At the MACE-MPA-0 (machine-learned potential) level, Pt3In4 [R-3m] (remark: without LO-TO splitting) shows a top optical phonon of 160 cm-1. According to Tersoff (force field), Ge2Si [P3m1] (-0.75% biaxial strain in the (0001) plane) has a volume of 21.5 Å³/atom. According to PBEsol, Al3In2NAs4 [Imm2] has an energy of formation of -0.26 eV/atom. According to BLYP, MgZn2SSe2 [Cmc21] has a volume of 24.6 Å³/atom.